Simulation summary

r2SCAN+D3(BJ) gives Mg2Zn2SnGeO8 (C2/m) (remark: doubtful: it includes the strain energy of another functional's geometry) an energy relative to the composition-weighted average of MgZnSnO₄ and MgZnGeO₄ in their Imma forms of 10.30 meV atom⁻¹.